Simulation summary

Q: What does LAK on r2SCAN geometries give for an O atom (bonded to 1 In, 1 Ga and 1 Zn; 3.81 Å from the defect) at interstitial H (charge +1; as a hydroxyl; nearest metals Ga at 2.4 Å, In at 2.7 Å, Ga at 2.8 Å, Zn at 2.9 Å and Ga at 2.9 Å) in amorphous InGaZnO4 of low density (5.53 g/cm³) (remark: such values missed their lab check; a learned potential made the glass)?
A: The C_Q(¹⁷O) is -4.35 MHz.